Computed values

| crystal | space group | functional | remark | result |
|---|---|---|---|---|
| Ti4CuAg11 | Pm-3m | EAM (force field) | - | highest zone-centre vibration of the computed cell 225.5 cm⁻¹ |
| ordered SrZr0.5Ti0.5O3 | Fm-3m | PBEsol | - | highest zone-centre vibration of the computed cell 843.8 cm⁻¹ |
| ordered In0.75Ga0.25Sb0.5As0.5 | Amm2 | PBEsol | - | highest zone-centre vibration of the computed cell 233.4 cm⁻¹; energy of mixing from In3GaAs4 and In3GaSb4 in the Amm2 structure 2.603 meV/atom |
| Mg6STe4Se | C2 | PET-OMat-S (machine-learned potential) | - | highest zone-centre vibration of the computed cell 297.6 cm⁻¹ |
| Sc2In2AlGa2N7 | Cm | PET-MAD-S 1.6+D3(BJ) (machine-learned potential) | - | highest zone-centre vibration of the computed cell 688.2 cm⁻¹ |
| NbV5MoMn | Amm2 | SevenNet-0 (machine-learned potential) | - | highest zone-centre vibration of the computed cell 249.4 cm⁻¹; energy of mixing from Nb6MoMn and V6MoMn in the Cmmm structure -1.846 meV/atom |
| LiAlSiGeO6 | P2 | SevenNet-0 (machine-learned potential) | - | highest zone-centre vibration of the computed cell 1054 cm⁻¹ |
| La3UAs4 | Pm-3m | r2SCAN | doubtful | highest zone-centre vibration of the computed cell 163.3 cm⁻¹ |
| BaCaRu3O10 | Cm | SevenNet-0 (machine-learned potential) | - | highest zone-centre vibration of the computed cell 642.7 cm⁻¹ |
| ordered YMo0.5W0.5As3 | Pm | MACE-MPA-0 (machine-learned potential) | - | highest zone-centre vibration of the computed cell 239.9 cm⁻¹; energy of mixing from YWAs3 and YMoAs3 in the P21/m structure 1.410 meV/atom |
| Sc2Mn3Zn2Cd2 | Fmm2 | SevenNet-0 (machine-learned potential) | - | highest zone-centre vibration of the computed cell 212.6 cm⁻¹; energy of mixing from Sc2Mn3Zn4 and Sc2Mn3Cd4 in the Fmmm structure 6.014 meV/atom |
| AgAuSn8 | C222 | PET-OMAD-S (machine-learned potential) | - | highest zone-centre vibration of the computed cell 146.8 cm⁻¹; energy of mixing from AuSn4 and AgSn4 in the Ccce structure 1.457 meV/atom |
| Sr2SiGeS6 | Fm-3m | SevenNet-l3i5 (machine-learned potential) | - | highest zone-centre vibration of the computed cell 344.7 cm⁻¹ |
| ordered Hf0.75Zr0.25IrSn | Pm | SevenNet-l3i5 (machine-learned potential) | doubtful: it relaxed to a cell whose proportions differ from the given one's by over 8% | highest zone-centre vibration of the computed cell 217.8 cm⁻¹ |
| Tl2MnBrCl5 | I4mm | PET-OMat-S (machine-learned potential) | - | highest zone-centre vibration of the computed cell 329.4 cm⁻¹; energy of mixing from Tl2MnBr6 and Tl2MnCl6 in the Fm-3m structure 0.500 meV/atom |
| LuScMn4C4 | F222 | MACE-MPA-0 (machine-learned potential) | - | highest zone-centre vibration of the computed cell 760.1 cm⁻¹ |
| ordered Sn0.2Ge0.8Se0.1S0.5Te0.4 | Amm2 | PET-MAD-S 1.6 (machine-learned potential) | - | highest zone-centre vibration of the computed cell 270.6 cm⁻¹ |
| Sn6B3O9Br2Cl | R3 | SevenNet-0 (machine-learned potential) | - | highest zone-centre vibration of the computed cell 1161 cm⁻¹; energy of mixing from Sn2BO3Br and Sn2BO3Cl in the P321 structure 1.599 meV/atom |
| ordered Mg0.4Hg0.6Te0.3S0.5Se0.2 | C2 | PET-OMAD-S+D3(BJ) (machine-learned potential) | - | highest zone-centre vibration of the computed cell 360.2 cm⁻¹; energy of mixing from Mg2Hg3S4Se and Mg2Hg3Te4Se in the I-4m2 structure 21.95 meV/atom |
| Mg2SnGeO6 | C2/m | SevenNet-0 (machine-learned potential) | - | highest zone-centre vibration of the computed cell 667.1 cm⁻¹ |
| BeNa2SiSe4 | I-4 | PET-OMat-S (machine-learned potential) | - | highest zone-centre vibration of the computed cell 476.5 cm⁻¹ |
| ScInGaAlAs4 | Pm | r2SCAN | - | highest zone-centre vibration of the computed cell 340.8 cm⁻¹; energy of mixing from In2GaAlAs4 and Sc2GaAlAs4 in the Amm2 structure 2.045 meV/atom |
| BaCaScTaO6 | F-43m | MACE-MPA-0 (machine-learned potential) | - | highest zone-centre vibration of the computed cell 820.8 cm⁻¹ |
| ordered Cd0.8Hg0.2Te0.1S0.3Se0.6 | Pm | PET-OMAD-S+D3(BJ) (machine-learned potential) | - | highest zone-centre vibration of the computed cell 289.0 cm⁻¹; energy of mixing from Cd4HgS2Se3 and Cd4HgTe2Se3 in the R3m structure 1.457 meV/atom |